Computed values

Crystal, Space group, System, Theory, Result
tetragonal Zn3AuPd2, P4/mmm, biaxially strained by +1% in the (001) plane, r2SCAN meta-GGA, softest optical mode frequency at q = 0 (negative if unstable) 59.59 cm-1
triclinic Au2InAsS4, P1, -, DFT (PBEsol), "polycrystalline shear modulus in the Voigt-Reuss-Hill approximation 8.35 GPa; Young's modulus (Voigt–Reuss–Hill average) 21.53 GPa; ν (Hill average) 0.289; speed of sound (longitudinal, polycrystalline) 2.131 km/s; speed of sound (shear waves, polycrystal) 1.160 km/s; Debye characteristic temperature from elastic data 133.9 K"